Computed values

We ran HSE06 on InMgF3 [No. 221] and found that its computed bandgap is 3.75 eV. When Sc4Ga2N [No. 139] is calculated with vdW-DF2, the computed bandgap is 0.00 eV. When Ga4AlBN6 [No. 146] (+2% uniaxial strain along [0001], other dimensions held) is calculated with HSE06, the computed bandgap is 3.83 eV. When Ta2WReP4 [No. 187] is calculated with rSCAN, the computed bandgap is 0.00 eV. When CaCu2SiS4 [No. 121] is calculated with HSE06, the computed bandgap is 3.06 eV. When YAuP2 [No. 119] (on the lattice of YNiP2) is calculated with SOGGA11, the computed bandgap is 0.00 eV. When Ta2MoSi [Ama2] is calculated with HSE06, the computed bandgap is 0.00 eV. When Pt7Ni2 [P-31m] (+1.6% biaxial strain in the (11-20) plane) is calculated with HSE06, the computed bandgap is 0.00 eV. When LiGaSSe [No. 24] (-2% biaxial strain in the (010) plane) is calculated with mBJ, the computed bandgap is 3.84 eV. When V4InZnC2 [No. 187] is calculated with HSE03, the computed bandgap is 0.00 eV. We ran r2SCAN+rVV10 on Pt3C [No. 167] and found that its computed bandgap is 0.00 eV. When ZnCd4S2Te3 [R3m] is calculated with HSE12, the computed bandgap is 1.20 eV. We ran LC-ωPBE on BeZnSi2SbP3 [No. 1] and found that its computed bandgap is 5.70 eV. We ran PBEsol on ordered Al0.5In0.5Te [No. 23] and found that its computed bandgap is 0.00 eV. When KNaBa2Br6 [R3] (+1.5% biaxial strain in the (0001) plane) is calculated with HSE06, the computed bandgap is 5.59 eV. We ran BLYP on Lu2NiZnSi2 [No. 25] and found that its computed bandgap is 0.00 eV. We ran evGW0@PBEsol on LiBeZrAu [No. 216] and found that its computed bandgap is 1.16 eV. When alpha-germanium monosulfide (+0.8% uniaxial strain along [001]) is calculated with LDA (remark: doubtful: it relaxed to a cell whose proportions differ from the given one's by over 8%), the computed bandgap is 0.74 eV. In the lab, unstrained GeS (orthorhombic, Pnma) shows a band gap of 1.65 eV (direct). We ran HISS on W2V2SSe7 [P3m1] (on the lattice of W2Mo2SSe7) and found that its computed bandgap is 0.00 eV. When Na2TeBr3Cl3 [No. 8] is calculated with HSE12, the computed bandgap is 3.29 eV. When strontium stannate [No. 63] (on the lattice of CaSnO3) is calculated with r2SCAN, the computed bandgap is 3.77 eV. In the lab, unstrained SrSnO3 (Pnma) shows a band gap of 4.16 eV. When K2GeAs2 [No. 72] is calculated with DD-r2SCANH, the computed bandgap is 1.99 eV. We ran r2SCAN on Al2GaSbAs2 [P1] and found that its computed bandgap is 1.22 eV. We ran optB86b-vdW on zirconium digermanide [No. 70] and found that its computed bandgap is 0.00 eV. In experiments on ZrGe2 (oC12 (ZrSi2), Cmcm), the band gap is 0 eV (a metal, no gap). We ran HSE06 on ordered RuAl2.25In0.75 [No. 10] and found that its computed bandgap is 0.00 eV. We ran HSE06 on PdSnTe2 [No. 166] and found that its computed bandgap is 0.00 eV. When SnGeC [No. 156] is calculated with vdW-DF3-opt2, the computed bandgap is 0.00 eV. We ran PBE0 on 2H-YCuO2 (-1.6% biaxial strain in the (10-10) plane) and found that its computed bandgap is 4.59 eV. In the lab, unstrained YCuO2 (phase not stated) shows an optical gap of 3.5 eV. We ran LDA on Ca2AsPS6 [No. 146] (+0.5% biaxial strain in the (0001) plane) and found that its computed bandgap is 2.13 eV. When In4N3As [Pm] is calculated with HSE06, the computed bandgap is 0.00 eV. We ran HSE12 on KLi2Sb [R-3m] and found that its computed bandgap is 1.37 eV. We ran BEEF-vdW on Ac2Lu2Te5S [Cm] (-2.4% biaxial strain in the (010) plane) and found that its computed bandgap is 0.26 eV.